Computed values

compound; system; method; remark; result
hydroxylated α-cristobalite SiO2(101) (single silanols, 4.9 OH/nm²); "C atom (in a molecule with no bond to the surface; bonded to O and 2 C) of intact adsorbed acetone, adsorbed at a surface density of 0.61 × 10¹⁴ per cm²"; r²SCAN on r²SCAN+rVV10 geometries; less sure, as electrons probably drifted into a level that the hole pulls down; "Bader charge of C with the core hole (hole charge included) -0.08 e; screening electrons gained by the adsorbate with the core hole (Bader count, which overstates charge transfer) 0.15"
half-monolayer (2×1) phase of O in triply coordinated sites on Mo(110); "C atom (in C3H9Si; bonded to 3 H and Si; one of 3 alike) of the adsorbed product of the step SiMe3(NMe2) → SiMe3* + NMe2*, adsorbed at a surface density of 0.89 × 10¹⁴ per cm²"; r²SCAN on r²SCAN+rVV10 geometries; the product may have lower forms; ground-state partial charge on C from Bader analysis -0.77 e
Si(100)-p(2×2) (clean, buckled dimers); C atom (bonded to O and Co, and to Si of the surface) of intact adsorbed Co(CO)3(NO), adsorbed at a surface density of 0.85 × 10¹⁴ per cm²; r²SCAN on r²SCAN+rVV10 geometries; -; ground-state partial charge on C from Bader analysis 0.48 e
Ru(0001) slab with H adatoms in threefold fcc sites at full monolayer coverage; "C atom (in C2H7N, which has no bond to the surface; bonded to 3 H and N; one of 2 alike) of reacted Sn(NMe2)4 (split into C6H18N3Sn (on Ru) and C2H7N (with H from the slab, with no bond to the surface)), adsorbed at a surface density of 0.99 × 10¹⁴ per cm²"; r²SCAN on r²SCAN+rVV10 geometries; other products may be lower; "ground-state partial charge on C from Bader analysis 0.34 e; range of initial-state C 1s core-level shifts among like atoms (max − min) 0.06 eV"